DFT results

Within r2SCAN+rVV10, Pb$_{3}$SnTe$_{4}$ (P4/mmm) is found to have a shear modulus of 28.4 GPa, a modulus of elasticity of 70.5 GPa, a Poisson ratio of 0.24, a ρ$_{calc}$ of 7.73 g/cm³, a bulk modulus −V(∂P/∂V) of 45.0 GPa and a universal anisotropy factor A$_{U}$ of 2.5.